Calculated properties

When ordered SnS0.5Se1.5 (P3m1, trigonal) is calculated with PBEsol+D3(BJ) (remark: doubtful: it relaxed to a cell whose proportions differ from the given one's by over 8%), the energy of formation is -0.46 eV/atom.
When ScYAlN3 (Imm2, orthorhombic) is calculated with PBEsol, the density is 4.905 g/cm³, the mean distance to the nearest neighbour is 2.153 Å, the lattice constant a is 3.142 Å, the lattice constant b is 4.630 Å, the lattice constant c is 9.442 Å and the mean distance from the Y site to its 6 nearest neighbours is 2.325 Å.
We ran PET-MAD-S 1.6 (machine-learned potential) on GaIn3P4 (Cm) and found that its energy of formation is -0.39 eV/atom.
When Fe2Pt2Pd3 (I4/mmm, tetragonal) is calculated with WC, the density of states within about 0.2 eV of the Fermi level is 1.353 states/eV per atom, the spin polarisation near the Fermi level is -18.81 % and the largest spin moment on one atom is 2.887 μB.